DFT results

[DFT (r2SCAN)] PtU2C2 (001) surface (I4/mmm, tetragonal), Pt termination above U and, on the other side, U termination above C: average surface energy of the two slab faces = 2.01 J/m2, tensile surface stress averaged over both faces and all in-plane directions = 2.9 N/m